Calculated properties

Formula	Symmetry	Functional	Remark	Mixing energy relative to CsAuCl3 and CsAuI3 in the I4/mmm structure [meV atom⁻¹]
CsAuI2Cl	I4/mmm	DFT-r2SCAN	doubtful: it includes the strain energy of another functional's geometry	0.975
CsAuICl2	Fmmm	DFT-PBEsol	doubtful: the cell and its end members may not have kept one structure	4.345